r²SCAN+rVV10 predicts that MoCl5 adsorbed on a full inhibitor layer of butanal (bound by butanal → C4H7O* + ½ H2; 5.9 per nm²) on clean Mo(110) (1.54 nm² of surface per supercell) (remark: it binds more strongly between the inhibitors; the adsorbed precursor is ionized, so this holds only at about one per cell) has a minimum interatomic distance between Cl of the adsorbed molecule and H of the inhibitor layer of 2.64 angstrom, a z(Mo, precursor) − z(top heavy atom, undisturbed layer) of 1.8 angstrom and a Bader charge of the adsorbate of -0.75 e.
r²SCAN+rVV10 gives HfCl4 adsorbed on a full inhibitor layer of ethanol (bound by EtOH → C2H5O* + ½ H2; 6.7 per nm²), less one molecule per cell, on bare TiN(100) (1.78 nm² cell) (remark: it binds more strongly between the inhibitors) a minimum interatomic distance between Cl of the adsorbed molecule and H of the inhibitor layer of 2.79 angstrom, a z(Hf, precursor) − z(top heavy atom, undisturbed layer) of 1.9 angstrom and a Bader charge of the adsorbate of 0.01 e.
r²SCAN+rVV10 gives MoCl5 adsorbed on a full inhibitor layer of hexanethiol (bound by HexSH → C6H13S* + ½ H2; 6.1 per nm²), less one molecule per cell, on clean W(110) (1.48 nm² of surface per supercell) (remark: it binds more strongly between the inhibitors; the adsorbed precursor is ionized, so this holds only at about one per cell; the reference layer relaxed to a lower form) a minimum interatomic distance between Cl of the adsorbed molecule and H of the inhibitor layer of 2.78 angstrom, a z(Mo, precursor) − z(top heavy atom, undisturbed layer) of 1.3 angstrom and a Bader charge of the adsorbate of -0.66 e.